crystal; case; method; remark; result
bare Mo(110); reaction GeH4 → GeH3* + H* (dissociative adsorption), 1.12 nm² cell; r2SCAN+rVV10; "not checked against measurements; other bonds change too"; reaction energy from separated reactants to product -4.53 eV
clean (0001) facet of Ru; "reaction C4H9S* → C4H8 + SH* at a full inhibitor layer of butanethiol (bound by BuSH → C4H9S* + ½ H2; 5.7 per nm²), 1.57 nm² cell"; optB88-vdW//r2SCAN+rVV10; "r2SCAN+rVV10 missed its lab check on layers' densities and losses; the product isn't quite the equation's"; "reaction energy with products adsorbed 0.66 eV; reaction energy to the separated products 1.29 eV"